DFT results

r2SCAN+D4 run on triclinic (SOF2)(CSF4) in P1, no. 1 finished: formation energy = -1.5 eV atom⁻¹
r2SCAN+rVV10 run on monoclinic BeGeF4 in P21/m, no. 11 finished: calculated band gap = 5.7 eV
r2SCAN+U run on monoclinic cesium potassium iron fluoride Cs5K2Fe2F11 in Cm, no. 8 finished: cell volume per atom = 20 A^3/atom
r2SCAN+U run on orthorhombic strontium manganese oxide Sr4Mn3O9 in Immm, no. 71 finished: calculated band gap = 0.0 eV